DFT results

amorphous gallium zinc oxide with an atomic Ga:Zn ratio of 5:1, O atom (bonded to 2 Ga and 1 Zn; 1.81 Å from the defect) at interstitial H (charge -1; as a hydroxyl; nearest metals Ga at 2.3 Å, Zn at 2.4 Å, Ga at 2.6 Å, Ga at 3.1 Å and Zn at 3.2 Å)
functional: HSE06 on r2SCAN geometries
remark: such values missed their lab check; a learned potential made the glass; metals trap two of the electrons
quadrupole coupling C_Q of ¹⁷O: 4.00 MHz

sapphire (aluminum(III) oxide), complex of an Y substitutional on Al and a Cl substitutional on O, charge 0, spin 1/2, about C1 symmetry, nucleus: O with 3 Al at 1.80 to 1.91 Å and 1 Y at 2.16 Å, 2.16 Å from the atom with the most spin
functional: HSE06 hybrid DFT
remark: this charge is never the stable one
principal ¹⁷O hyperfine value (smallest in size): 3.24 MHz
principal ¹⁷O hyperfine value (middle in size): 3.78 MHz
principal ¹⁷O hyperfine value (largest in size): -9.82 MHz
core-polarization part of the isotropic ¹⁷O hyperfine coupling: 2.49 MHz

substitutional Mo on the Co site at the coincidence-site interface of Si-terminated CoSi<sub>2</sub>(111) and elemental Ru(0001), energetically preferred site, coverage of one solute per 0.86 nm², surface cells matched 7:13, misorientation 5.2°, Ru in-plane strains 2% and 2%
functional: r2SCAN meta-GGA
remark: an idealized interface, with no sites tried inside the Ru
shortest Mo-Si distance from the solute: 2.54 Å
shortest Mo-Ru distance from the solute: 2.79 Å
Bader charge of the Mo solute: 0.31 e
Voronoi volume of the Mo solute: 14.4 Å³

V2AlC in P63/mmc, Ti migration by the interstitial mechanism
functional: RPBE on r2SCAN geometries
remark: not checked against measurements
migration barrier (within the (001) plane): 1.20 eV
upper bound on the migration barrier (in all three dimensions): 3.86 eV
solution energy at the highest saddle (against bulk Ti): 4.69 eV
energy of the true interstitial above the lowest form, where it takes a host atom's site: 0.71 eV
migration barrier as a true interstitial, never resting on a host atom's site: 0.72 eV